Calculated properties

rhombohedral Al2O3 (0001) on hexagonal Ru (0001) | r2SCAN+rVV10 (remark: this method missed its lab check) | static permittivity of the film along the normal: 11.3
orthorhombic InGaN2 (100) [wurtzite (11-20)] on orthorhombic Sr3P4 (110) | r2SCAN+rVV10 | work of separation: 1.40 J/m² | shortest distance across: 1.76 Å | interface dipole: 1.02 eV
amorphous Ge0.6Al0.4O1.1N0.47 on 4H-SiC | r2SCAN with hybrid band edges (remark: a learned potential made the glass) | hole barrier: 2.161 eV
Ge_Si at the Er3Si5(0001)/Si(111) interface, 1.3×10¹⁴ cm⁻² | r2SCAN meta-GGA (remark: an idealized interface; this method failed its lab check) | energy relative to the main interface site (in place of Si, in the interior of Si): 0.14 eV | energy relative to the main interface site (in place of Si, in the sixth atomic layer of Si): 0.14 eV | energy relative to the main interface site (in place of Si, in the third atomic layer of Si): 0.16 eV | energy relative to the main interface site (in place of Si, in the second atomic layer of Si): 0.15 eV | energy relative to the main interface site (in place of Si, in the first atomic layer of Si): 0.00 eV | energy relative to the main interface site (as an interstitial, in the interface): 0.18 eV
junction between Ge and Si1−xGex (x = 0.40625) grown on Si(001) | HSE06 with spin–orbit coupling | electron barrier from the first layer into the second: -0.257 eV | hole barrier from the first layer into the second: 0.633 eV | calculated first layer's gap: 0.455 eV | calculated second layer's gap: 0.831 eV
substitutional Al on the Si site at the C49-TiSi2(010)/Si(001) interface, 1.69×10¹⁴ cm⁻² | r2SCAN meta-GGA (remark: a nearly equal site gives another shift; the contact is strongly strained; an idealized interface; this method failed its lab check) | energy relative to the main interface site (in place of Si, in the interior of C49-TiSi2): 0.27 eV
crystalline ScZrC2 gate on amorphous ZrO2, interfacial oxygen 7 nm⁻² | r2SCAN with HSE06 band edges (remark: a learned potential made the glass; doubtful) | hole barrier: 3.324 eV
CrB-type TaB (010) on orthorhombic SrZrO3 (001) | r2SCAN+rVV10 | shortest distance across: 1.92 Å | interface dipole: 1.23 eV
P-4m2 HgCdTe2(112) [zincblende (110)] on I-42d CuAlS2(110) | r2SCAN+rVV10 with HSE06 band edges | valence offset (film less substrate): 0.71 eV | conduction offset (film less substrate): -1.99 eV
amorphous Si0.9Al0.1O1.95 on 4H-SiC | r2SCAN with hybrid band edges (remark: a learned potential made the glass; this method failed a lab check: barrier for electrons) | electron barrier: 2.82 eV
A15 Cr3Si (110) on cubic ScNiBi (110) | r2SCAN+rVV10 | shortest distance across: 2.50 Å | interface dipole: 0.45 eV
Ti2Pd3 on 6H-SiC(0001) | r2SCAN meta-GGA | interface energy: 1.39 J/m²
cubic RuAl (111) on orthorhombic FeP2 (010) | r2SCAN+rVV10 | shortest distance across: 2.19 Å | interface dipole: -0.58 eV
junction between LaxY1−xScO3 (x = 0.5) and AgNbO3 grown on SrTiO3(001) | a dielectric-dependent hybrid with spin–orbit coupling | hole barrier from the first layer into the second: -0.881 eV | calculated first layer's gap: 6.366 eV | calculated second layer's gap: 2.178 eV
bcc Ta (110) on β-BaCu4S3 (021) | r2SCAN+rVV10 (remark: this method failed a lab check: work of separation) | work of separation: 2.97 J/m²
hexagonal Ru (10-10) on cubic ErNiSb (110) | r2SCAN+rVV10 (remark: this method failed a lab check: work of separation) | work of separation: 3.55 J/m²
orthorhombic LaCrO3 (110) grown on hexagonal AlN (11-20) | r2SCAN+rVV10 with HSE06 band edges | valence offset (film less substrate): -0.20 eV | conduction offset (film less substrate): -1.44 eV
Si0.0625Ge0.9375/Zn0.3125Mg0.6875S0.875Te0.125 on Ge(110) | HSE06 with spin–orbit coupling (remark: this method failed a lab check: barrier for electrons) | electron barrier from the first layer into the second: 0.293 eV
amorphous Nd0.6Ti0.4O1.7/GaN | r2SCAN with hybrid band edges (remark: a learned potential made the glass; 4f levels left out) | hole barrier: 0.632 eV
largely disordered Ba gate on amorphous Al2O3, interfacial oxygen 4.5 nm⁻² | r2SCAN meta-GGA (remark: a learned potential made the glass; this method failed its lab check) | effective work function: 3.049 eV
ML phosphorene supported on TiN (100) | r2SCAN+rVV10 | unrelaxed work of separation: 0.971 J/m² | spacing: 2.887 Å | work function of the contact: 2.851 eV | change of vacuum level on adding the sheet: 1.395 eV
L10 MnPt (110) on monoclinic Y2S3 (10-1) | r2SCAN+rVV10 (remark: this method failed a lab check: work of separation) | work of separation: 1.47 J/m²
junction between β-(AlxGa1−x)2O3 (x = 0.125) and β-(InxGa1−x)2O3 (x = 0.125) grown on β-Al0.25Ga1.75O3(−201) | a dielectric-dependent hybrid with spin–orbit coupling (remark: this method failed a lab check: barrier for holes) | hole barrier from the first layer into the second: -0.160 eV
junction between InxAl1−xP (x = 0.125) and AlxGa1−xP (x = 0.25) grown on GaP(001) | HSE06 with spin–orbit coupling | electron barrier from the first layer into the second: 0.400 eV | hole barrier from the first layer into the second: -0.267 eV | calculated first layer's gap: 2.093 eV | calculated second layer's gap: 2.226 eV
WC-type MoP (10-10) on rhombohedral Ni3S2 (10-11) | r2SCAN+rVV10 | work of separation: 1.61 J/m² | shortest distance across: 2.13 Å | contact potential: 0.71 eV
rhombohedral RbTmO2 (10-14) on monoclinic Cu2GeS3 (010) | r2SCAN+rVV10 | work of separation: 0.83 J/m² | shortest distance across: 1.78 Å | interface dipole: -2.41 eV
trigonal TiTe2 (0001) on hexagonal GaN (0001)A | r2SCAN+rVV10 (remark: this method failed a lab check: work of separation) | work of separation: 0.84 J/m²
ML SnSe supported on Ti3C2Cl2 | r2SCAN+rVV10 with HSE06 band edges (remark: this method failed a lab check: a barrier's change between two contacts, against spectra) | electron barrier: 1.27 eV | hole barrier: 0.275 eV
VP4/β-Ga2O3 (010) metal-semiconductor junction | r2SCAN with HSE06 band edges (remark: this method failed its lab check) | electron barrier: 0.38 eV | hole barrier: 3.81 eV
orthorhombic Nb3B4 (001) on cubic RuSi (110) | r2SCAN+rVV10 | shortest distance across: 2.31 Å | interface dipole: -1.20 eV
LaAl0.25Sc0.75O3/SrZr0.5Hf0.5O3 on SrZr0.5Hf0.5O3(001) | a dielectric-dependent hybrid with spin–orbit coupling (remark: this method failed a lab check: barrier for electrons) | electron barrier from the first layer into the second: -0.507 eV
tetragonal Pr2O2Te (103) on cubic Mg2Ge (111) | r2SCAN+rVV10 | work of separation: 0.95 J/m² | shortest distance across: 1.96 Å | interface dipole: -0.34 eV